First-principles data

| compound | space group | system | method | remark | formation energy [eV] |
|---|---|---|---|---|---|
| NbSi₄C₅ | I4̄m2 | C_Si (q = 0) (site 2 of 2), 50-atom cell, from the pure elements | DFT-HSE06 | doubtful: it includes the strain energy of another functional's geometry | 3.39 |
| Ge₈SSe₆Te | P1 | Va_Se (q = 0) (site 2 of 6), 32-atom cell, from the pure elements | PET-OMat-S (machine-learned potential) | - | 2.08 |
| SrLaAgSe₃ | Cmcm | Va_Se (q = 0) (5-fold site), 36-atom cell, from the pure elements | DFT-r2SCAN | - | 3.45 |
| Ti6C5F | C2/m | neutral C vacancy (site 3 of 3), 36-atom cell, from the pure elements | BEEF-vdW | doubtful: it includes the strain energy of another functional's geometry | 1.68 |
| Cs2CaH4 | I4/mmm | neutral H vacancy (1-fold site), 35-atom cell, from the pure elements | r2SCAN+D3(BJ)-ATM | doubtful: it includes the strain energy of another functional's geometry | 1.15 |
| LaCoN₃ | C2/m | Fᵢ (q = 0), 30-atom cell, from the pure elements | DFT-r2SCAN | - | -4.35 |
| TiTa₄NbC₆ | P3m1 | Va_Ta (q = 0) (site 3 of 4), 48-atom cell, from the pure elements | r2SCAN+rVV10 | - | 4.05 |
| ZrV₃C₄ | R3̄m | Va_C (q = 0) (next to 3 V and 3 Zr), 32-atom cell, from the pure elements | DFT (LDA) | doubtful: it includes the strain energy of another functional's geometry | 0.42 |
| SrCaZn2Si2 | P-3m1 | neutral Si vacancy, 24-atom cell, from the pure elements | DFT-r2SCAN | - | 2.22 |
| Co₄Ni₃Ag | P4̄m2 | Va_Co (q = 0) (site 1 of 3), 32-atom cell, from the pure elements | SevenNet-l3i5 (machine-learned potential) | - | 1.70 |
| SrO₄Cl₂ | - | Va_Sr (q = 0) in a sheet, 28-atom cell, from the pure elements | DFT-HSE06 | doubtful: it includes the strain energy of another functional's geometry | 8.33 |
| Sc₆RuP₂ | P31m | Hᵢ (q = 0), 27-atom cell, from the pure elements | DFT-PBEsol | - | -0.72 |